DFT results

When the etch step (*O)SiF3 + HF(g) + NH3(g) → *OH + NH3(g) + SiF4(g) (HF breaking the last Si-O back bond, with NH3 as the proton's relay; once the site has reacted with 1 HF) on a-SiO$_2$ with 4.1 F atoms/nm² (Si site with initial Si-F bond lengths of 1.56, 1.57 and 1.57 Å and Si-O of 1.61 Å, cleavage of the 1.61 Å bond, 1.45 nm² surface cell) is calculated with r²SCAN+rVV10 (remark: one patch of a glass that a learned potential made; one site of one small amorphous model; the saddle covers only a later part of the step; the surface is metastable, as it has a lower form; charges from the smooth valence density), the atoms-in-molecules charge on the reacting oxygen atom in the transition structure is -1.50 e, the atoms-in-molecules charge on the reacting silicon atom in the transition structure is 3.29 e, the atoms-in-molecules charge on the reacting fluorine atom in the transition structure is -0.84 e and the atoms-in-molecules charge on the reacting nitrogen atom in the transition structure is -1.31 e.